First-principles data

Compound & Space group & Case & Theory & Remark & Formation energy from the elements [eV/atom] \\
\hline
VCrB2 & Amm2 & 1 + 1 superlattice & RPA@r2SCAN & - & -0.67 \\
CrMoB$_{3}$ & C2/m, monoclinic & (2,2) superlattice & PBEsol & - & -0.44 \\
MgCoPtSi2 & Amm2 & 2 + 2 superlattice & PET-OMat-S (machine-learned potential) & - & -0.48 \\
Cs$_{2}$Au$_{2}$TeSe & C2/m, monoclinic & (2,2) superlattice & HSE06 & - & -0.83 \\
Y$_{2}$Pt$_{2}$NiPdIn$_{2}$ & P3m1, trigonal & (1,1) superlattice & vdW-DF-C09 & doubtful: it includes the strain energy of another functional's geometry & -0.79 \\
WMoRuRh & P4/mmm, tetragonal & (4,4) superlattice & TM & doubtful: it includes the strain energy of another functional's geometry & -0.05 \\
Al$_{3}$Ga$_{3}$N$_{3}$P$_{2}$As & P1, triclinic & (2,2) superlattice & SevenNet-0 (machine-learned potential) & - & -0.44 \\
BaSrIn$_{2}$Sn$_{2}$H$_{2}$ & Pc, monoclinic & (2,2) superlattice & r2SCAN & - & -0.54 \\